{"formula": "α-cristobalite SiO2(101) surface with 4.9 Cl atoms per nm²", "case": "reaction BuSH → SBu* + H* (by S-H scission, opening one of the surface's Si-O bonds; BuSH = butanethiol), simulation cell cross-section 1.63 nm²", "xc": "HSE06-D3(BJ)//r2SCAN+rVV10", "remark": "r2SCAN+rVV10 missed its lab check on barriers; a lower path may exist", "activation energy Ea referenced to the adsorbed state [eV]": 2.07, "TS energy relative to separated reactants [eV]": 1.59}
{"formula": "InGaZnO4 in the amorphous state", "case": "O atom (neighbours Zn at 1.96 Å (which has 4 O), Zn at 2.03 Å (4 O), In at 2.19 Å (6 O), In at 2.23 Å (6 O); 2.58 Å from the defect) at an O vacancy (charge +2; the missing O was bonded to 1 Ga and 2 Zn; nearest metals Zn at 2.2 Å, Ga at 2.5 Å, Zn at 2.8 Å, Ga at 3.1 Å and Ga at 3.5 Å)", "xc": "HSE06 ΔSCF on r2SCAN geometries", "remark": "not checked against measurements; a learned potential made the glass; without the cell's charged background, about 0.2 eV higher per unit of positive charge", "ΔBE(O 1s) relative to the O mean in the defect-free film [eV]": -0.15}